Calculated properties

ZrNiGa (space group P-62m), r2SCAN structure by r2SCAN -> product of bulk resistivity and electron mean free path for current along a, with constant mean free path 224 ×10⁻¹⁶ Ω m², (ρ₀λ)_c, constant mean free path 9.06 ×10⁻¹⁶ Ω m², ρλ product (constant mean free path, from the direction-averaged conductivity) 25.1 ×10⁻¹⁶ Ω m²
HfNiAl (space group P-62m), r2SCAN structure by PBEsol -> product of bulk resistivity and electron mean free path for current along a, with constant mean free path 97.3 ×10⁻¹⁶ Ω m², (ρ₀λ)_c, constant mean free path 8.94 ×10⁻¹⁶ Ω m², ρλ product (constant mean free path, from the direction-averaged conductivity) 22.7 ×10⁻¹⁶ Ω m²
Al3Ni (space group Pnma) by PBEsol (remark: not checked against measurements) -> product of bulk resistivity and electron mean free path for current along a, with constant mean free path 18.1 ×10⁻¹⁶ Ω m², resistivity–mean free path product for transport along b, constant-λ approximation 12.1 ×10⁻¹⁶ Ω m², (ρ₀λ)_c, constant mean free path 15.6 ×10⁻¹⁶ Ω m², product of bulk resistivity and electron mean free path, averaged over current directions, with constant mean free path 14.8 ×10⁻¹⁶ Ω m²
BaSb2 (space group P21/m), r2SCAN structure, axes b < a < c by PBEsol (remark: without dispersion, so weakly bound layers or chains may lie too far apart) -> ρλ product (constant mean free path, from the direction-averaged conductivity) 135 ×10⁻¹⁶ Ω m²
MgZn2-type ZrRe2, r2SCAN structure by r2SCAN + SOC -> product of bulk resistivity and electron mean free path for current along a, with constant mean free path 13.7 ×10⁻¹⁶ Ω m², (ρ₀λ)_c, constant mean free path 12.8 ×10⁻¹⁶ Ω m², ρλ product (constant mean free path, from the direction-averaged conductivity) 13.4 ×10⁻¹⁶ Ω m²
Nb5Si3 (space group I4/mcm), r2SCAN structure by HSE06 -> product of bulk resistivity and electron mean free path for current along a, with constant mean free path 18.1 ×10⁻¹⁶ Ω m², (ρ₀λ)_c, constant mean free path 16.8 ×10⁻¹⁶ Ω m², ρλ product (constant mean free path, from the direction-averaged conductivity) 17.6 ×10⁻¹⁶ Ω m²
Ca3Ir4Si4 (space group I-43m), r2SCAN structure by PBEsol -> product of bulk resistivity and electron mean free path, ρ₀λ, for constant mean free path 33.6 ×10⁻¹⁶ Ω m²
HfPtSi (space group Pnma), r2SCAN structure, axes b < a < c by LAK (remark: its Fermi surface is small, so slight doping could change this greatly) -> product of bulk resistivity and electron mean free path for current along a, with constant mean free path 199 ×10⁻¹⁶ Ω m², resistivity–mean free path product for transport along b, constant-λ approximation 112 ×10⁻¹⁶ Ω m², (ρ₀λ)_c, constant mean free path 213 ×10⁻¹⁶ Ω m², ρλ product (constant mean free path, from the direction-averaged conductivity) 161 ×10⁻¹⁶ Ω m²